DFT results

GGA-PBEsol predicts that the band of the Mo-Cl stretch of Cl bonded to Mo (one mode per cell) at the reacting site after the step MoO2Cl2 → MoO2Cl* + Cl* on uncovered (111) face of platinum (1.1 nm² per periodic cell) (remark: such values missed their lab check in r2SCAN+rVV10; the product may have lower forms) has a harmonic wavenumber of 414 cm-1.
r²SCAN gives Ag on Nb's site in amorphous Ni60Nb40 (mean over sites) (remark: not checked against measurements; a learned potential made the glass; only 2 sites gave a value; sites were chosen for an easy hop of the host's atom) a binding energy to a neighbouring Nb vacancy (positive if they attract) of -0.07 eV and a barrier to hop into a neighbouring Nb vacancy of 0.68 eV.
RPBE predicts that O grain boundary diffusion along the Σ9 (221)[1-10] symmetric tilt boundary in fcc Au (remark: the same calculation in r2SCAN missed its lab check) has an energy of the substitutional O above the most stable state of O there of 0.24 eV and an energy of the interstitial O above the most stable state of O there of 0.00 eV.
DD-r2SCAN + one-dimensional multiphonon theory with HSE06 coupling predicts that the V_{O}–V_{O} pair in baddeleyite-type HfO2 (on O bonded to 3 Hf at 2.08 Å on average and O bonded to 3 Hf at 2.08 Å on average, magnetization 1 μB per cell at charge +3 and 0 μB per cell at charge +2) (remark: the pair isn't bound at some charges; from an extrapolated curve; other routes probably dominate; such values missed their lab check badly, and real capture can be far faster) has a direct multiphonon capture cross-section at 300 K (electron capture at charge +3) of 1.4e-21 cm².